An O atom (bonded to 3 Ga; 2.66 Å from the defect) at an O vacancy holding two H (charge 0; as two H on metals; the missing O was bonded to 3 Ga; nearest metals Ga at 2.1 Å, Ga at 2.3 Å, Ga at 2.9 Å, Zn at 3.0 Å and Ga at 3.2 Å) in In-Ga-Zn oxide (amorphous, 1:4:1 metal atomic ratio) was studied in HSE06 on r2SCAN geometries (remark: such values missed their lab check; a learned potential made the glass; includes a lasting rearrangement of the glass), where its quadrupole coupling C_Q of ¹⁷O equals 5.89 MHz.

The reaction O-H* + AlMe2Cl → O-AlMeCl* + CH4 (first ligand exchange) on hydroxylated monoclinic ZrO2(-111), with 4.5 bridging OH per nm² (1.33 nm² cell) was studied in transition-state theory on RPBE//r2SCAN+rVV10 (remark: r2SCAN+rVV10 missed its lab check on barriers; a lower path may exist), where its log10 of the rate constant of crossing the barrier in s⁻¹ (from the adsorbed state, 100 °C) equals 1.8, its log10 of the rate constant of crossing the barrier in s⁻¹ (from the adsorbed state, 200 °C) equals 4.0, its log10 of the rate constant of crossing the barrier in s⁻¹ (from the adsorbed state, 300 °C) equals 5.5 and its log10 of the rate constant of crossing the barrier in s⁻¹ (from the adsorbed state, 400 °C) equals 6.5.

Within rev-vdW-DF2, the saddle-point configuration for an inward B hop at the Ru(10-11) surface (between the most stable absorbed states of B at depths ≤ 2.15 Å and 2.15–4.3 Å, at 1.5 atoms/nm²) is found to have a vibrational frequency of B in the fixed host (lower of two modes across the path) of 778 cm⁻¹ and a vibrational frequency of B in the fixed host (higher of two modes across the path) of 806 cm⁻¹.

F loss from MoF5* to give MoF4* and F* on the Si-terminated (110) facet of Mo3Si already carrying 5.2 I adatoms per nm² (cell cross-section 1.35 nm^2) was studied in harmonic transition-state theory on r2SCAN+rVV10//rev-vdW-DF2 (remark: the same calculation in rev-vdW-DF2 missed its lab check on clean surfaces' barriers; may be too fast, as any rise to the separated fragments isn't counted), where its log10 of the forward rate constant in s⁻¹ (200 °C) equals 8.1, its log10 of the forward rate constant in s⁻¹ (300 °C) equals 8.9, its log10 of the forward rate constant in s⁻¹ (400 °C) equals 9.6 and its log10 of the reaction probability per collision from the gas (300 °C, if the layer doesn't block it) equals 0.0.